Computed values

r2SCAN predicts that wurtzite CdO ((11-20) biaxial strain, ε = +2%) has a strain energy E_s of 3.100 meV atom⁻¹ and an avg. in-plane stress (+ = tension) of 1.637 GPa.
r2SCAN predicts that WSn₂SiO₈ [#160] has a CBM effective mass of 0.70 m_e.
PBE predicts that GaInScN₃ [#156] (uniaxially strained by +2.25% along [1-100]) has a mean transverse strain ε_trans of -0.651 %.
rSCAN gives NiCu2Sn [P-6m2] (on the lattice of AgCu2Sn) a density of states N(E) averaged over approximately E_F ± 0.2 eV of 0.643 states/eV per atom and an avg. Fermi velocity v_F of 5.336 10⁵ m/s.